First-principles data

| crystal | space group | system | observed | method | remark | theoretical direct band gap [eV] |
|---|---|---|---|---|---|---|
| marcasite-type RuP2 | Pnnm | +3% biaxial strain in the (100) plane | - | GW (G0W0@LDA) | - | 1.201 |
| Zr3HfO8 | Pmm2, #25 | - | - | r²SCAN | - | 4.787 |
| HfSi2N4 | Imma, #74 | - | - | GFN1-xTB (tight binding) | - | 0.808 |
| HfTiO4 | I-4m2, #119 | -1% (001) biaxial strain | - | HSE06 | - | 4.150 |
| CdS | P63mc, #186 | - | CdS (sphalerite, F-43m): band gap = 2.42 eV (298 K) | PBEsol | - | 1.046 |
| HfO2 | P42/nmc | - | HfO2 (phase not stated): smallest direct gap = 5.9 eV | r²SCAN | - | 5.381 |
| CuP2 | P21/c, #14 | [010] axis strained uniaxially by +2.4% | - | LDA | - | 0.776 |
| In3Ga2AlP6 | P3m1, #156 | - | - | rev-vdW-DF2 | - | 0.681 |
| SrLi4CTe | R3m | - | - | r2SCANh | - | 1.056 |
| Li2SnWSe6 | R3, #146 | - | - | rSCAN | - | 0.315 |
| wurtzite ZnSe | P63mc | -1.2% biaxial strain in the (10-10) plane | unstrained ZnSe (wurtzite, P63mc): band gap = 2.8 eV (300 K, direct) | HSE06@PBE | - | 2.199 |
| InGaS2 | P-6m2, #187 | - | - | PBE+D3(BJ) | - | 0.964 |
| ZrGe3O8 | C222, #21 | - | - | HSE06@PBE | - | 3.943 |
| InSbSeTe2 | Cm, #8 | at the lattice parameters of BiSbSeTe2 | - | HSE06 | doubtful: the step to a band edge, which was taken from another method's bands, may not hold here | 0.467 |
| RbMg4ScAs4 | P2/m, #10 | - | - | HSE03 | - | 1.056 |
| YLuZr2O7 | Imma, #74 | at the lattice parameters of LaLuZr2O7 | - | PBE | - | 2.731 |